B20 CoSi [P213], (100) surface by DFT-r2SCAN (remark: on (100), nearest to Co) -> r2SCAN dissociative adsorption energy of CH₄ (adjacent fragments) 0.41 eV
orthorhombic La₃Zn₃As₃N₂ [Pmmn], (012)-oriented surface by DFT-r2SCAN (remark: on (012), C next to La, H to N) -> r2SCAN dissociative adsorption energy of CH₄ (adjacent fragments) -0.85 eV
orthorhombic Ta₄BTe₈ [Pbam], (110)-oriented surface by DFT-r2SCAN (remark: on (110), next to Te) -> r2SCAN dissociative adsorption energy of CH₄ (adjacent fragments) 0.47 eV
cubic Sc₄Ir₇As₆ [Im3̄m], (111)-oriented surface by DFT-r2SCAN (remark: on (111), C next to Sc, H to Ir) -> r2SCAN dissociative adsorption energy of CH₄ (adjacent fragments) 0.23 eV
hexagonal SrO [P6₃/mmc], (101̄0)-oriented surface by DFT-r2SCAN (remark: on (10−10), C next to Sr, H to O) -> r2SCAN dissociative adsorption energy of CH₄ (adjacent fragments) 0.03 eV
tetragonal Sc₂CoGa [P4/mmm], (110)-oriented surface by DFT-r2SCAN (remark: on (110), next to Co and Sc) -> r2SCAN dissociative adsorption energy of CH₄ (adjacent fragments) -1.50 eV
hexagonal La₅Bi₃ [P6₃/mcm], (0001)-oriented surface by DFT-r2SCAN (remark: on (0001), nearest to La) -> r2SCAN dissociative adsorption energy of CH₄ (adjacent fragments) -0.92 eV
orthorhombic LuNiGe [Pnma], (101)-oriented surface by DFT-r2SCAN (remark: on (101), nearest to Lu and Ni) -> r2SCAN dissociative adsorption energy of CH₄ (adjacent fragments) 0.27 eV
orthorhombic Pd₂Th₅O₁₂ [Cmmm], (113)-oriented surface by DFT-r2SCAN (remark: on (113), next to Pd) -> r2SCAN dissociative adsorption energy of CH₄ (adjacent fragments) -0.13 eV
monoclinic Ag₂HgSnTe₃S [Cm], (010)-oriented surface by DFT-r2SCAN (remark: on (010), C next to Ag, H to Te) -> r2SCAN dissociative adsorption energy of CH₄ (adjacent fragments) 1.72 eV